First-principles data

MS1 run on Zr4SnS8 (R-3m), neutral Zr interstitial, 26-atom cell finished: density of states N(E) averaged over approximately E_F ± 0.4 eV = 0.449 states/eV per atom
DFT-PBEsol run on SnCoRuMn (F-43m) finished: density of states N(E) averaged over approximately E_F ± 0.4 eV = 0.760 states/eV per atom, spin polarization near E_F = 64.73 %, maximum atom-resolved spin moment = 3.142 Bohr magnetons